DFT results

At the AM05 level, HfTa2SiGe (space group Pmc21) (remark: doubtful: it includes the strain energy of another functional's geometry) shows a ΔH_mix relative to HfTa2Si2 (P4/mbm) and HfTa2Ge2 (P4/mbm) of 1.024 meV/atom.